Simulation summary

We ran RPBE//rev-vdW-DF2 on the SiH2I adsorbate on a tetragonal WSi2(112) slab with Si termination and a pre-existing Br adlayer of 6.4 atoms nm⁻² (1.24 nm² surface supercell) (remark: the same calculation in rev-vdW-DF2 missed its lab check on clean surfaces; the surface itself rearranges; the layer rearranges into a higher form than its reference, and a lower one may exist; the layer has a lower arrangement that the search missed) and found that its formation energy (against SiH4(g), HI(g) and H2(g)) is 0.86 eV. We ran r2SCAN ΔSCF on r2SCAN+rVV10 geometries on a surface O atom (bonded to 2 Zn, and to Ga of the adsorbate; 0.2 Å above the adsorbate-free surface's top heavy atom) beside the adsorbed product of the step O-GaMe2* + H2O → O-GaMe(OH)* + CH4 (earlier: GaMe3 binds at O-H and loses Me as CH4) on hydroxylated wurtzite ZnO(0001) (5.6 bridging OH/nm²) (coverage 0.92 × 10¹⁴ cm⁻²) (remark: its lab check passed, but had no case like this; the slab has an unscreened polarization field; the slab's own field lowers the top's lines by roughly 0.2 eV against the substrate's; the product may have lower forms) and found that its core-level O 1s binding energy (from the vacuum level of the adsorbate-free surface, calibrated to one measured line) is 532.56 eV, its core-level O 1s binding-energy shift (relative to the substrate's own line) is -0.72 eV and its initial-state part of the O 1s shift (relative to the substrate's own line) is -0.93 eV. When an ordered monolayer of the carboxylic acid C13H26O2 (R-COOH → RCOO* + ½ H2, R = dodecyl) on pristine (111) facet of Ir (surface density 5.24 molecules per nm², 1 in each cell) is calculated with optB88-vdW on rev-vdW-DF2 geometries (remark: not checked against measurements; noisy by about 0.05 eV), the work function of the uncoated surface is 5.77 eV. When an O atom (bonded to 1 In and 2 Ga at 1.82 to 2.30 Å) in a-InGaZnO (In:Ga:Zn = 3:1:1) (defect-free quenched configuration #6) is calculated with LAK on r2SCAN geometries (remark: such values missed their lab check; a learned potential made the glass), the quadrupole coupling C_Q of ¹⁷O is 4.85 MHz.